According to r2SCAN, Sr2TeSe5 in Cmm2 has an effective mass of electrons of 0.62 m_e. At the r2SCAN level, Bi on the Ca site in monoclinic CaCoF5 in C2/c (sublattice concentration 1/4) (remark: not the ground state) shows a net μ_spin per cell of 15 μ_B and a maximum site-projected spin moment of 3.070 μ_B. According to PBEsol, the tetragonal YPd5Al2 (100) surface in I4/mmm (d_slab = 4.1 Å) (remark: doubtful) has a density of electronic states g(E) within roughly 0.2 eV on either side of the Fermi level of 0.578 states/eV per atom. According to PBEsol, a neutral Te-on-Bi antisite in Pt2BiTe3 in P-3m1 (36-atom cell) has a density of electronic states g(E) within roughly 0.4 eV on either side of the Fermi level of 0.407 states/eV per atom. According to LDA, As on the Ge site (9-fold site) in monoclinic Sc3Pd2Ge4 in C2/m (sublattice concentration 1/12) (remark: doubtful: it includes the strain energy of another functional's geometry) has an energy of substitution of -0.27 eV. At the LDA level, a two-dimensional crystal of monoclinic ordered PtS0.75Se1.25 in Pm (2 monolayers) shows a theoretical VBM–CBM gap of 0.52 eV. At the r2SCAN level, a neutral Pt vacancy (site 1 of 3) in PtSe in P42/m (32-atom cell) shows a mean radial shift ⟨Δr⟩ of the defect's first neighbours (negative if inward) of -0.070 Å and a greatest distance moved by any host atom of 0.072 Å. At the PBEsol level, S on the O site in trigonal SrRuOsO6 in P312 (doped with 5.56% sulfur) (remark: doubtful) shows a net μ_spin per cell of 0.000 μ_B and a maximum site-projected spin moment of 0.726 μ_B.